First-principles data

rev-vdW-DF2 gives an adlayer of EtCp on Ru(10-11) (1.59 nm² cell) (remark: a forced packing, past saturation) a φ (coverage 4.4 nm⁻²) of 3.42 eV and an adsorbate Bader charge, averaged over the adlayer, at 4.4 adsorbates/nm² of -0.60 e. rev-vdW-DF2//r2SCAN+rVV10 predicts that Br/Cu(100) with 7.9 Br atoms nm⁻² adsorbed on the originally clean surface (1.01 nm² cell) (remark: r2SCAN+rVV10 missed its lab check on level shifts) has a work function Φ of 5.13 eV and a work function shift with respect to the unmodified surface of 0.37 eV. rev-vdW-DF2 predicts that an adlayer of Me-amd on Al/Sc-terminated Al3Sc(111) (2.03 nm² cell, Me-amd: N,N'-dimethylacetamidinate) has a φ (coverage 0.5 nm⁻²) of 4.11 eV, an adsorbate Bader charge, averaged over the adlayer, at 0.5 adsorbates/nm² of -2.23 e, a φ (coverage 1.0 nm⁻²) of 3.83 eV, an adsorbate Bader charge, averaged over the adlayer, at 1.0 adsorbates/nm² of -2.24 e, a φ (coverage 1.5 nm⁻²) of 3.59 eV and an adsorbate Bader charge, averaged over the adlayer, at 1.5 adsorbates/nm² of -2.25 e. rev-vdW-DF2 predicts that an adlayer of hfac on Ir(111) (1.61 nm² cell, hfac: hexafluoroacetylacetonate) (remark: lies above a mixture of thinner and denser layers in rev-vdW-DF2) has a φ (coverage 1.2 nm⁻²) of 6.06 eV and an adsorbate Bader charge, averaged over the adlayer, at 1.2 adsorbates/nm² of -0.82 e.